Simulation summary

Task: estimate the HSE06 on r²SCAN geometries result for a Ga atom (bonded to 5 O; 3.49 Å from the defect) at interstitial H (charge -1; as a hydroxyl; nearest metals Zn at 2.2 Å, Zn at 2.3 Å, Ga at 2.4 Å, In at 2.7 Å and In at 3.0 Å) in amorphous InGaZnO4 (remark: such values missed their lab check; a learned potential made the glass; it may ionize in a larger cell; metals trap two of the electrons, and in HSE06 such forms are almost never as stable as charge +1; includes a lasting rearrangement of the glass).
Answer: nuclear quadrupole coupling constant C_Q of ⁷¹Ga 16.2 MHz

Task: estimate the LAK on r²SCAN geometries result for a Ga atom (bonded to 4 O at 1.79 to 1.90 Å) in amorphous Ga-Zn oxide (Ga:Zn = 2:1) (defect-free, quenched sample 1) (remark: such values missed their lab check; a learned potential made the glass).
Answer: nuclear quadrupole coupling constant C_Q of ⁷¹Ga -20.2 MHz

Task: estimate the HSE06 on r²SCAN geometries result for a Ga atom (bonded to 4 O; 3.54 Å from the defect) at interstitial H (charge -1; as a hydroxyl; nearest metals Zn at 2.5 Å, Ga at 2.5 Å, In at 2.7 Å, Ga at 2.8 Å and Ga at 2.8 Å) in amorphous mixed oxide of indium, gallium and zinc in the atomic proportions 2:2:1 (remark: such values missed their lab check; a learned potential made the glass; metals trap two of the electrons, and in HSE06 such forms are almost never as stable as charge +1).
Answer: nuclear quadrupole coupling constant C_Q of ⁷¹Ga 23.6 MHz

Task: estimate the LAK on r²SCAN geometries result for a Ga atom (bonded to 4 O; 3.52 Å from the defect) at an O vacancy (charge +2; the missing O was bonded to 3 Ga; nearest metals Ga at 2.6 Å, Ga at 2.8 Å, Ga at 2.8 Å, Ga at 3.0 Å and Ga at 3.2 Å) in amorphous Ga2O3 (remark: such values missed their lab check; a learned potential made the glass; the sign means little, as η is near 1).
Answer: nuclear quadrupole coupling constant C_Q of ⁷¹Ga 6.1 MHz

Q: What does HSE06 on r²SCAN geometries give for a Ga atom (bonded to 4 O; 3.45 Å from the defect) at an O vacancy holding one H (charge +1; as H on metal; the missing O was bonded to 1 In, 1 Ga and 2 Zn; nearest metals Ga at 1.8 Å, Zn at 1.9 Å, In at 2.4 Å, Zn at 2.6 Å and Ga at 3.6 Å) in amorphous mixed oxide of indium, gallium and zinc in the atomic proportions 1:3:2 (remark: such values missed their lab check; a learned potential made the glass)?
A: The nuclear quadrupole coupling constant C_Q of ⁷¹Ga is 20.6 MHz.

Task: estimate the HSE06 on r²SCAN geometries result for a Ga atom (bonded to 4 O; 3.04 Å from the defect) at an O vacancy holding two H (charge +2; as one H on metal and a hydroxyl; the missing O was bonded to 4 Ga; nearest metals Ga at 1.8 Å, Ga at 2.0 Å, Ga at 2.2 Å, Ga at 2.2 Å and Ga at 3.3 Å) in amorphous In-Ga mixed oxide with a molar In-to-Ga ratio of 1:2 (remark: such values missed their lab check; a learned potential made the glass).
Answer: nuclear quadrupole coupling constant C_Q of ⁷¹Ga 11.9 MHz

Task: estimate the r2SCAN result for a Ga atom (bonded to 5 O at 1.88 to 2.09 Å) (the higher in coupling of 2 such) in amorphous In-Ga mixed oxide with a molar In-to-Ga ratio of 1:1 (non-defective cell, melt-quench realization 1) (remark: such values missed their lab check; a learned potential made the glass).
Answer: nuclear quadrupole coupling constant C_Q of ⁷¹Ga -7.9 MHz and EFG asymmetry parameter η 0.54